According to PET-OMat-S (machine-learned potential), a (100) slab of BaAuZnGa2 (#119) (4.6-Å-thick slab) has a surface formation energy of 0.6 J m⁻².
At the mBEEF level, a (001)-oriented film of HfCrP (≈8 Å thick, Hf → Fe substitution at the outermost Hf sites) (remark: doubtful) shows a magnetic moment per atom of 0.7 μ_B/atom.
At the TM level, a Bi-on-Ta substitution in Ta2WVS8 (#187) (1 of 6 replaced) (remark: doubtful: it includes the strain energy of another functional's geometry) shows a substitution energy of 5.1 eV.
According to r2SCAN+D3(BJ)-ATM, a (110) slab of SrZnSn2 (#11) (9.8-Å-thick slab) has a calculated VBM–CBM gap of 0.0 eV.